First-principles data

TM predicts that MoNb3W2 (P2/m, monoclinic) (uniaxially strained by +1.5% along [001]) has a density of states within about 0.2 eV of the Fermi level of 0.666 states/eV per atom. rVV10 predicts that Sn2TaSe4Te2 (C2/m) (+0.5% biaxial strain in the (001) plane) has a density of states within about 0.2 eV of the Fermi level of 0.504 states/eV per atom, an energy relative to the unstrained cell of 0.228 meV/atom and a mean in-plane stress, positive in tension of 0.240 GPa. DFT-PBEsol predicts that AlAsB3P3 (Amm2, orthorhombic) has a density of states within about 0.2 eV of the Fermi level of 0.058 states/eV per atom, a shear modulus (Hill average) of 83.39 GPa, a Young's modulus (Hill average) of 204.5 GPa, a Poisson's ratio (Hill average) of 0.226, a Vickers hardness (empirical estimate) of 12.59 GPa and a longitudinal speed of sound in a polycrystal of 8.423 km/s. hybrid DFT (HSE06) predicts that Cu2SbSn (R-3m, rhombohedral) has a density of states within about 0.2 eV of the Fermi level of 0.329 states/eV per atom and a mean Fermi velocity of 12.37 10⁵ m/s. hybrid DFT (HSE06) predicts that B3Mo (R-3m, rhombohedral) ((0001)-plane biaxial strain: +1.6%) has a density of states within about 0.2 eV of the Fermi level of 0.096 states/eV per atom, an energy relative to the unstrained cell of 8.795 meV/atom and a mean in-plane stress, positive in tension of 9.639 GPa. HISS predicts that ZrTi2PdO (I4/mcm) has a density of states within about 0.2 eV of the Fermi level of 0.507 states/eV per atom. optB86b-vdW predicts that AuInSn (P2/m, monoclinic) has a density of states within about 0.2 eV of the Fermi level of 0.372 states/eV per atom. OFR2 predicts that Ta2Al (I4/mmm) has a density of states within about 0.2 eV of the Fermi level of 0.944 states/eV per atom and a mean Fermi velocity of 3.033 10⁵ m/s. DFT (r2SCAN) gives CuSe6Y3 (P-1, triclinic) a density of states within about 0.2 eV of the Fermi level of 0.165 states/eV per atom. rSCAN predicts that Sc3ZrO (Pm-3m) (on the lattice of Y3ZrO) has a density of states within about 0.2 eV of the Fermi level of 1.838 states/eV per atom. DFT (r2SCAN) predicts that MoPt6Ta (P-6m2, hexagonal) has a density of states within about 0.2 eV of the Fermi level of 0.510 states/eV per atom. r2SCAN+D3(BJ) gives AlF6Sr (Fm-3m, cubic) ((001)-plane biaxial strain: +1.2%) a density of states within about 0.2 eV of the Fermi level of 1.704 states/eV per atom. OFR2 predicts that CHf3N3Ta (Pm-3m, cubic) has a density of states within about 0.2 eV of the Fermi level of 0.301 states/eV per atom. mBEEF predicts that AlGaScZn (Pmmm, orthorhombic) has a density of states within about 0.2 eV of the Fermi level of 0.293 states/eV per atom and a mean Fermi velocity of 8.020 10⁵ m/s. BLYP gives Hf2N (R-3m) a density of states within about 0.2 eV of the Fermi level of 0.799 states/eV per atom and a mean Fermi velocity of 3.500 10⁵ m/s. AM05 predicts that Au2HgSnTe4 (I-42m, tetragonal) has a density of states within about 0.2 eV of the Fermi level of 0.148 states/eV per atom. AM05 gives HfCd (P4/nmm) a density of states within about 0.2 eV of the Fermi level of 0.558 states/eV per atom. WC gives HfTe (P-6m2, hexagonal) (2 GPa) a density of states within about 0.2 eV of the Fermi level of 0.128 states/eV per atom. hybrid DFT (HSE06) gives BNi3Zr (Pm-3m, cubic) a density of states within about 0.2 eV of the Fermi level of 0.587 states/eV per atom. rev-vdW-DF2 predicts that InPt2SiSr2 (P4mm, tetragonal) has a density of states within about 0.2 eV of the Fermi level of 0.662 states/eV per atom. r2SCAN-L gives Al2GaGeSr (Imm2, orthorhombic) a density of states within about 0.2 eV of the Fermi level of 0.309 states/eV per atom. DFT (LDA) gives CuZn3Te4 (P-43m) (+1% biaxial strain in the (110) plane) a density of states within about 0.2 eV of the Fermi level of 0.465 states/eV per atom, an energy relative to the unstrained cell of 1.388 meV/atom and a mean in-plane stress, positive in tension of 0.814 GPa. OFR2 predicts that BiPSc2 (P6_3/mmc, hexagonal) ((11-20)-plane biaxial strain: +1.5%) has a density of states within about 0.2 eV of the Fermi level of 0.512 states/eV per atom, an energy relative to the unstrained cell of 3.542 meV/atom and a mean in-plane stress, positive in tension of 1.543 GPa. TPSS gives InPb (P4/mmm) a density of states within about 0.2 eV of the Fermi level of 0.500 states/eV per atom and a mean Fermi velocity of 12.45 10⁵ m/s.